Computed values

[r2SCAN+rVV10] C₁₈H₁₃AuFP (No. 2): distance to the next valence band = 0.50 eV
[r2SCAN+rVV10] (XeF₂)(IF₅) (No. 87): distance to the next valence band = 0.19 eV
[r2SCAN+rVV10] C17H15N3OS (P-1): distance to the next valence band = 0.00 eV
[r2SCAN+rVV10] C₁₄H₂F₁₀N₂ (No. 14): distance to the next valence band = 0.00 eV
[r²SCAN] Ca2Al2O5 (Ima2): distance to the next valence band = 0.40 eV
[r²SCAN] Na₂Pb₃HfS₆ (No. 12): distance to the next valence band = 0.75 eV
[r2SCAN+rVV10] SrPdTe (No. 194): distance to the next valence band = 0.00 eV
[r2SCAN+rVV10] K₂NaOI (No. 123): distance to the next valence band = 0.00 eV
[r2SCAN+rVV10] InF₄ (No. 12): distance to the next valence band = 0.00 eV
[r²SCAN] Sr2Cu2ZrS5 (C2/m): distance to the next valence band = 0.07 eV
[r²SCAN] Cs3(SeO4)F (I4/mcm): distance to the next valence band = 0.00 eV
[r²SCAN] Nd₂Cu₂O₂SeS (No. 99): distance to the next valence band = 0.00 eV